Calculated properties

With PBEsol on HSE06 geometries, we obtain for the (Al_Zr + Cl_O) complex in monoclinic ZrO2 [P21/c] (charge -1, spin 1/2, on the O site with 3 Zr at a mean 2.09 Å, about C1 symmetry, nucleus: Al with 5 O at 1.82 to 2.03 Å and 1 Cl at 2.33 Å, part of the defect, 4.64 Å from the atom with the most spin) (remark: the isotropic part lacks core polarization) an isotropic component of the aluminum-27 hyperfine interaction of -0.17 MHz and a ²⁷Al anisotropic hyperfine constant b (A∥ = a + 2b) of 0.05 MHz.

With DD-PBE0 on HSE06 geometries, we obtain for the (Li_Ga + Li_i) complex in β-Ga2O3 [C2/m] (charge 0, spin 1/2, on the Ga site with 4 O at a mean 1.84 Å, about C1 symmetry, nucleus: Li with 3 O at 1.79 to 1.95 Å, 1 Li at 2.24 Å and 1 Ga at 2.49 Å, part of the defect, 3.14 Å from the atom with the most spin) (remark: a lower, rearranged state exists; the sign means little, as η is near 1) a quadrupole coupling constant χ(⁷Li) of 0.34 MHz.

Calculations on an O atom (bonded to 1 In and 3 Zn; 4.00 Å from the defect) at interstitial H (charge -1; as H on metal; nearest metals Zn at 1.7 Å, In at 2.0 Å, Zn at 2.8 Å, In at 3.3 Å and Zn at 3.4 Å) in In-Ga-Zn oxide (amorphous, 1:1:4 metal atomic ratio) with LAK on r²SCAN geometries (remark: such values missed their lab check; a learned potential made the glass; usually not the lowest form at this charge) yield an oxygen-17 quadrupolar coupling C_Q of -2.93 MHz.

With r²SCAN on r²SCAN+rVV10 geometries, we obtain for a W atom (in Cl4W; bonded to 4 Cl, and to 4 Co of the surface) of the adsorbed product of the step WCl5 → WCl4* + Cl* on adsorbate-free Co(0001) (1.19 nm⁻² coverage) (remark: the program warned about the relaxation's electronic state; the product may have lower forms; may include a change of magnetic state) a QTAIM charge of W in the presence of the core hole, including the hole's charge of 1.04 e, a local spin moment of W in the presence of the core hole of 1.21 Bohr magnetons and a number of electrons gained by the adsorbate on core-hole formation from Bader analysis, which overestimates the charge transfer of 1.28.

With HSE06 on r²SCAN geometries, we obtain for an In atom (bonded to 5 O; 3.66 Å from the defect) at interstitial H (charge +1; as a hydroxyl; nearest metals Zn at 2.4 Å, Zn at 2.4 Å, Zn at 2.5 Å, Zn at 2.5 Å and In at 3.0 Å) in amorphous In-Zn mixed oxide with a molar In-to-Zn ratio of 1:3 (remark: such values missed their lab check, which had only other elements; a learned potential made the glass; includes a lasting rearrangement of the glass; the sign means little, as η is near 1) a ¹¹⁵In NMR quadrupolar coupling parameter C_Q of -59 MHz.

Calculations on V_Si near the interface of HfO2-capped SiO2 on Si(110) (0.8 Å into the Si from interface 1, the upper (110) face of Si against SiO2, at a site bonded to 1 O + 3 Si) with DFT-r2SCAN (remark: one site in one model; one charge is only metastable; includes a wider rearrangement of the stack; the carrier is trapped on other atoms nearby; the same calculation in HSE06 missed its lab check) yield a thermodynamic transition level ε(0/-1) relative to the Si valence band maximum of 1.01 eV and a thermodynamic transition level ε(-1/-2) relative to the Si valence band maximum of 1.28 eV.

Calculations on the aqueous equilibrium [WO3(OH)]⁻ + C2H5NO2 ⇌ [WO2(C2H4NO2)(OH)2]⁻ (ligand, in any protonation state: acetohydroxamate) with ωB97M-V/SMD//B3LYP-D4 with 12 explicit outer waters plus a DLPNO-CCSD(T) correction found without them (remark: not checked against measurements, and ωB97M-V/SMD's mean absolute error on binding constants is 2.5 log units) yield a log10(Keq) at T = 25 °C of 4.9.

With harmonic transition-state theory on r²SCAN+rVV10//rev-vdW-DF2, we obtain for *HCOOH → *HCOO + *H on CO*-precovered Mo(110), 10.7 CO* nm⁻² (surface cell area 1.12 nm²) (remark: the same calculation in rev-vdW-DF2 missed its lab check on clean surfaces' barriers) a log10 kf(200 °C) in s⁻¹ of 6.0, a log10 kf(300 °C) in s⁻¹ of 7.3, a log10 kf(400 °C) in s⁻¹ of 8.3 and a log10 of the site-normalized backward rate constant in s⁻¹ at unit coverages, 300 °C of -1.9.

With RPBE//rev-vdW-DF2, we obtain for the reaction Al(CH3CH(CH2)CH3)3* → Al(CH3CH(CH2)CH3)2* + CH3CH(CH2)CH3* on Al/Sc-terminated Al3Sc(111) precovered with 2.0 Me-amd per nm² (2.03 nm² cell, Me-amd: N,N'-dimethylacetamidinate) (remark: the layer rearranges into a higher form than its reference, and a lower one may exist; the reactant is unbound in this method, so this means little) a reaction barrier measured from the adsorbed reactant of 0.90 eV.

Calculations on an Co atom inserted into amorphous Y2O3 (in charge state +2, EF = (E_VBM + E_CBM)/2, averaged over the most favourable site per cell) with DFT-r2SCAN (remark: not checked against measurements; a learned potential made the glass; the glass settled further in some cells) yield a solution energy relative to bulk Co of 0.87 eV and a solution energy relative to a free Co atom of -3.76 eV.

Calculations on an ordered monolayer of the thiol C11H24S (R-SH → RS* + H*, R = undecyl, H* on a surface anion) on rutile TiO2, clean (110) surface (5.23 molecules/nm², 2 per cell) with rev-vdW-DF2 (remark: not checked against measurements; sensitive to the slab's thickness; not every molecule is bonded to the surface; protons moved, so the layer isn't quite the equation's product) yield an average reaction energy per adsorbate (uncoated surface and gas as reference, negative = favourable) of -1.47 eV and a SAM formation energy per area vs the unfunctionalized surface and gas-phase precursor (favorable when negative) of -7.7 eV/nm².

With DFT-HSE06, we obtain for V_O with 2 added F near the a-HfO2/a-SiO2 interface (1.5 Å deep in a-SiO2, measured from interface 1) (remark: one site in one model; not checked against measurements) a binding energy (positive if bound) relative to 2 separate atoms of interstitial F 4.8 Å into the amorphous SiO2, Fermi level at the VBM of amorphous HfO2 of 5.38 eV, a dissociation energy into 2 separate interstitial F atoms 4.8 Å into amorphous SiO2 (positive if bound), Fermi level at midgap in amorphous HfO2 of 5.38 eV and a BE (positive if bound) vs. 2 separate interstitial F 4.8 Å into a-SiO2, EF set at the a-HfO2 CBM of 1.12 eV.

Calculations on the point defect Co_Si in sinoite (Si2N2O) (charge +1, spin 3, about C1 symmetry, nucleus: Si with 1 O at 1.61 Å and 3 N at 1.71 to 1.75 Å, 3.09 Å from the atom with the most spin) with DFT-HSE06 (remark: the isotropic part lacks core polarization) yield a ²⁹Si A-tensor principal component of least magnitude of 2.75 MHz, a ²⁹Si principal hyperfine coupling constant (intermediate in magnitude) of 3.66 MHz and a largest-magnitude principal value of the ²⁹Si hyperfine tensor of 3.99 MHz.

With rev-vdW-DF2 on r²SCAN+rVV10 geometries, we obtain for one C atom on free-standing graphene with a Stone-Thrower-Wales defect (remark: r2SCAN+rVV10 missed the one such barrier measured; bonds of the sheet break open; only between two bound sites, not for getting free; leaving the opening costs more; changing places with one of the sheet's atoms may be far easier; partly strain, at r2SCAN+rVV10's lattice constant) an E_pen from the most stable site of 2.89 eV.

With r²SCAN+rVV10, we obtain for the ligand transfer F* + SiCl4 → Cl* + SiFCl3, which hands Cl to the added Zr atom (originally bonded to 6 F; already with 2 Cl in place of as many F) on β-ZrF4(100) with one additional formula unit of ZrF4 (1.54 nm² surface cell) a Cl-Zr separation at the saddle point (bond formed in the reaction) of 2.81 angstrom, a Si-F separation at the saddle point (bond formed in the reaction) of 1.77 angstrom, a r(Si-Cl) at the TS, bond broken of 2.22 angstrom and a lower limit of the imaginary vibrational frequency at the transition state of 32 cm⁻¹.

Calculations on a single Al adatom on Ti(0001) under 1.5% of biaxial compression with transition-state theory on r²SCAN+rVV10 with PBEsol's prefactor (remark: not checked against measurements) yield a hop frequency per pathway in the easiest direction at 25 °C of 1.4e+11 s⁻¹.

With rev-vdW-DF2//r²SCAN+rVV10, we obtain for the reaction I* + H* → HI(g) (recombinative desorption) at neighbouring atoms of two dimers in one row (Ge-I and Sn-H) on otherwise H-terminated Ge(001)-(2×1) (2.56 nm² surface cell) (remark: r2SCAN+rVV10 missed its lab check on barriers; no saddle was found) an activation energy Ea of 1.82 eV.

With DFT-r2SCAN, we obtain for Al on Hf's site next to La on Hf's site in monoclinic HfO2 [P21/c] (in its lowest form at each charge) (remark: not checked against measurements) a charge-state -2 relaxation volume, Fermi level pinned to the valence band edge of 11.3 Å³, a V_rel (q = -2, EF = CBM) of 9.6 Å³, a rate of change of the formation energy with equibiaxial tensile strain in (001), charge -2, Fermi level at the top of the valence band of -125 meV/% and a strain coefficient of the formation energy for uniaxial stress along [100], tension positive, charge state q = -2, EF = VBM of -144 meV/%.

Calculations on Sn on Se's site in orthorhombic Sb2Se3 [Pnma] (on the 4c site with 3 Sb neighbours at a mean 2.87 Å) with r²SCAN+rVV10 with HSE06 band edges (remark: such peaks were too low in GaN) yield an emission peak energy for radiative hole capture in charge state +3 of 0.38 eV.

Calculations on the (La_Zr + Y_Hf) complex in ordered Hf0.5Zr0.5O2 [Pc] (polar o-phase, (001) planes stacked Hf/Zr/Hf/Zr, q = -1, spin state S = 1/2, local symmetry ~C1) with r²SCAN on HSE06 geometries (remark: this charge is never the stable one) yield a total net spin on hafnium atoms of -0.01 electrons, a total net spin on lanthanum atoms of 0.03 electrons, a total net spin on oxygen atoms of 0.99 electrons, a total net spin on yttrium atoms of 0.00 electrons and a total net spin on zirconium atoms of -0.02 electrons.

With DFT-HSE06, we obtain for In on Zn's site in zinc-blende ZnS [F-43m] a distance between In and its nearest neighbor S in the +1 charge state of 2.44 angstrom, an off-centre displacement of the In atom at charge +1 of 0.02 angstrom, a distance between In and its nearest neighbor S in the 0 charge state of 2.56 angstrom, an off-centre displacement of the In atom at charge 0 of 0.20 angstrom, a distance between In and its nearest neighbor S in the -1 charge state of 2.61 angstrom and an off-centre displacement of the In atom at charge -1 of 1.05 angstrom.

With r²SCAN+rVV10, we obtain for the band of the bend of CH bonded to two C and Si (mixed with the bend of CH bonded to two C; C-C stretch of CH bonded to two C; the 3rd highest in wavenumber of 3 such; one mode per cell) at the reacting site after the step Si-H* + CoCp2 → Si-C5H5* + CoH(C5H5) on Si(100)-(2×1):H with one H bonded to each Si of every dimer (cell area 1.2 nm²) (remark: not checked against measurements; the product may have lower forms) an IR intensity per cell with the field normal to the surface of 6.9 km/mol.

Calculations on an N atom (bonded to O and N) of intact adsorbed N2O on adsorbate-free Al(111) (0.91 nm⁻² coverage) with RPBE ΔSCF on r²SCAN+rVV10 geometries (remark: its lab check passed, but had no case like this; at best metastable, as a reacted form is lower) yield a binding energy of the N 1s photoemission line (zero at the Fermi level, calibrated using one measured line) of 398.74 eV.

With DFT-r2SCAN, we obtain for the (Na_Cu + Zn_Cu) complex in cuprite Cu2O (defect charge of -1) (remark: such values missed their lab check, which had only other elements) an initial-state EB(defective) − EB(pristine) for Cu 2p, averaged over 2 atoms 3.5 Å from the defect center of -0.49 eV and a Cu 2p binding energy shift relative to defect-free bulk in the initial-state approximation (single atom 3.9 Å from the defect centre) of -0.61 eV.